Calculated properties

Compound  Symmetry  Case  Method  Remark  eQV_zz/h at the ¹⁷O nucleus [MHz]
monoclinic HfO2  P2_1/c  scandium-carbon pair (Sc(Hf)–C(O)), charge +1, spin 1, on the O site with 3 Hf at a mean 2.08 Å, about C1 symmetry, nucleus: O with 3 Hf at 2.05 to 2.12 Å, 2.74 Å from the atom with the most spin  PBEsol on HSE06 geometries  the ground state is unsure; the sign means little, as η is near 1  0.44